Crystal & Space group & System & Method & Remark & Result \\
\hline
ZrO2(-111) (monoclinic, hydroxylated, bridging OH at 4.5 nm⁻²) & - & C atom (in C9H24N3Zr; bonded to 3 H and C; one of 3 alike) of the adsorbed product of the step O-H* + Zr(NEtMe)4 → O-Zr(NEtMe)3* + HNEtMe, surface coverage 0.75 nm⁻² & r2SCAN+rVV10 & the product may have lower forms & C–H bond length 1.09 Å; bond length d(C-C) 1.52 Å; vertical offset Δz from the highest non-H atom of the pre-adsorption surface 2.1 Å \\
ZrCp(NMe2)3 adsorbed on α-cristobalite SiO2(101) with 2.4 OSiMe3 and 2.4 OH per nm² & - & not dissociated, surface concentration 0.61E14 cm-2 & r2SCAN+rVV10 & distant slab atoms move, so it may depend on the cell's size; one of several forms of this termination & closest nonbonded contact between adsorbate Zr and surface H 3.46 Å; maximum change in Zr–C bond length upon adsorption -0.052 Å; maximum change in Zr–N bond length upon adsorption 0.031 Å \\
first-order saddle point on the gas-phase potential energy surface for HfCl4 + cyclo[NHSiH2NHSiH2] → Hf(NHSiH2NHSiH2Cl)Cl3 & - & singlet path; second reactant: a molecular model of a silazane ring of two Si; surface modeled: silicon nitride & ωB97X-D3(BJ) & - & absolute frequency of the imaginary mode 91 1/cm; net charge of the first reactant fragment from Hirshfeld population analysis -0.06 e \\
gas-phase dissociative electron attachment e⁻ + SnH2Et → SnHEt + H⁻ & - & - & B2GP-PLYP-D3(BJ)//ωB97X-D3(BJ) & not checked against measurements & thermochemical threshold Eth(0 K) 1.41 eV \\
PtAl & P213 & platinum self-interstitial, most favourable hollow-site position identified, excluding dumbbell configurations & r2SCAN + dilute-defect thermodynamics with r2SCAN vibrations & not checked against measurements & log10 ceq (per lattice site) at 400 °C, stoichiometric composition -27.7; base-10 logarithm of the equilibrium number of defects per lattice site at 400 °C in off-stoichiometric material with 0.2 at.% excess aluminum -34.4; base-10 logarithm of the equilibrium number of defects per lattice site at 400 °C in off-stoichiometric material with 0.2 at.% excess platinum -23.4 \\
Mo(110), with half a layer of O in threefold hollows (2×1) & - & C atom (bonded to 3 H and C; one of 2 alike) of intact adsorbed AlMe2(OiPr), coverage 0.89 per nm² & r2SCAN ΔSCF on r2SCAN+rVV10 geometries & its lab check passed, but had no case like this; at best metastable, as a reacted form is lower & Fermi-referenced C 1s XPS binding energy calibrated to a single measured peak 284.48 eV \\
antipolar orthorhombic (Pbca) Hf0.5Zr0.5O2 doped with 6.25 cat.% Ce & - & on a (111) polar-phase template at -2% epitaxial strain, in its own energetically favored orientation, one Hf15Zr15Ce2O64 quasirandom configuration & r2SCAN & not checked against measurements & ΔE relative to the polar Pca2_1 film -10.5 meV per formula unit \\
monoclinic (P21/c) ZrO2 with Al on 12.5% of the cation sites and compensating vacancies on 3.12% of the O sites, with the dopants filling adjacent cation planes in turn, normal to the polar phase's a axis & - & relaxed lattice, Zr28Al4O62 simulation cell & PBEsol & not checked against measurements & shortest cell edge in the pseudocubic setting 5.117 Å; intermediate-length cell edge in the pseudocubic setting 5.147 Å; largest pseudocubic lattice parameter 5.245 Å \\
InP & F-43m & intrinsic-type stacking fault on the (111) plane, hole concentration 2×10²⁰ cm⁻³ & PBEsol on r2SCAN geometries & not checked against measurements & planar fault energy 19.7 mJ/m² \\
a 3-atom Bi cluster on monolayer MoS2 & - & lowest form found, unreacted with the surface & r2SCAN+rVV10 & this method missed its lab check & per-atom dissociation energy of the supported cluster into isolated adatoms 1.37 eV; detachment energy of one atom to an isolated adatom 2.08 eV; Eb = (E_slab + n E_atom − E_cluster/slab)/n 1.69 eV \\
HI adsorbed on Si-terminated ZrSi2(021) (axes c < a < b) & - & - & r2SCAN+rVV10//rev-vdW-DF2 & the same calculation in rev-vdW-DF2 missed its lab check on binding energies & adsorption Gibbs free energy ΔG_ads(T, p) at T = 200 °C and p = 10 Pa, harmonic approximation 0.61 eV; adsorption Gibbs free energy ΔG_ads(T, p) at T = 300 °C and p = 10 Pa, harmonic approximation 0.83 eV; adsorption Gibbs free energy ΔG_ads(T, p) at T = 400 °C and p = 10 Pa, harmonic approximation 1.04 eV \\
CdS & F-43m & slip by 1/2[1-10] on (111), in the glide set & PBEsol on r2SCAN geometries & not checked against measurements & unstable stacking energy, atoms relaxed only perpendicular to the fault plane 2137 mJ/m² \\